| crystal | case | functional | remark | mean differential reaction energy over the range from zero to this coverage [eV] |
|---|---|---|---|---|
| 3.1 O per nm² adsorbed on Ge(100)-(2×1) with both atoms of every dimer singly capped by H | reaction H2O(g) → O(surface) + H2(g), 1.28 nm² surface cell | (RPA+rSE)@PBEsol//r²SCAN+rVV10 | r2SCAN+rVV10 missed its lab check on metals; a rebuilt layer, which a real surface needn't reach | -0.39 |
| Si(111)(2×2) + 1.3 I/nm², adsorbed on the bare adatom–rest-atom surface | reaction HI(g) → I(surface) + 1/2 H2(g), 1.53 nm² surface cell | rev-vdW-DF2//r²SCAN+rVV10 | r2SCAN+rVV10 missed its lab check on metals; a rebuilt layer, which a real surface needn't reach | -1.92 |